HSE06 hybrid DFT gives V_O with 2 F added near the interface of Al$_2$O$_3$ on As-terminated GaAs(001) (a-Al$_2$O$_3$, 1.8 Å from interface 1 = upper As-terminated GaAs(001) surface in contact with Al$_2$O$_3$) (remark: one site in one model; not checked against measurements) a binding energy (positive if bound) relative to 2 separate atoms of interstitial F 5.4 Å into the amorphous Al2O3 (Fermi level at the VBM of GaAs) of 3.08 eV, a binding energy (positive if bound) relative to 2 separate atoms of interstitial F 5.4 Å into the amorphous Al2O3 (Fermi level at mid-gap of GaAs) of 1.83 eV and a binding energy (positive if bound) relative to 2 separate atoms of interstitial F 5.4 Å into the amorphous Al2O3 (Fermi level at the CBM of GaAs) of 0.58 eV.